Within DFT (r2SCAN), Al1 Au1 Sc2 in P4/mmm is found to have a compression modulus of 93 GPa. Zr2IrCo in P4/mmm was studied in PET-OMat-S (machine-learned potential), where its compression modulus equals 169 GPa. Ba3CaSe4 in P4/mmm was studied in DFT-PBEsol, where its compression modulus equals 42 GPa. Ir1 Ni6 in R-3m was studied in SevenNet-l3i5 (machine-learned potential), where its compression modulus equals 228 GPa. Ga2 Ir1 Sc5 in I4/mmm was studied in DFT (r2SCAN), where its compression modulus equals 94 GPa. Hg1 Mg3 S3 Te1 in R3m (at the lattice parameters of HgCd$_3$S$_3$Te) was studied in DFT (r2SCAN), where its compression modulus equals 37 GPa. Al5 Cu4 Ta1 in P4/mmm was studied in PET-OMat-S (machine-learned potential) (remark: doubtful: it relaxed to a cell whose proportions differ from the given one's by over 8%), where its compression modulus equals 124 GPa. Within MACE-MPA-0 (machine-learned potential), Ni2 Si3 Zr1 in I4/mmm is found to have a compression modulus of 142 GPa. Co1 Lu3 O1 in R-3c was studied in PET-OMat-S (machine-learned potential), where its compression modulus equals 91 GPa. Pt2ZnGe2 in P-3m1 (at 8 GPa) was studied in hybrid DFT (HSE06), where its compression modulus equals 181 GPa. Ag1 Cu2 P1 Te4 in I-42m was studied in DFT (r2SCAN), where its compression modulus equals 55 GPa. Within MACE-MPA-0 (machine-learned potential), Al4 Fe1 Ge2 Sc2 in I4/mmm is found to have a compression modulus of 98 GPa. Within r²SCAN+D3(BJ), S3 Se1 Ta1 W1 in P3m1 is found to have a compression modulus of 58 GPa. Within SevenNet-0 (machine-learned potential), Ag3 Pt2 Y3 in P-62m is found to have a compression modulus of 83 GPa. Ac1 Li2 Na1 Sb2 in P-3m1 was studied in PET-OMat-S (machine-learned potential), where its compression modulus equals 36 GPa. Al7 Cu6 Pt1 in P2/m was studied in DFT (r2SCAN), where its compression modulus equals 140 GPa.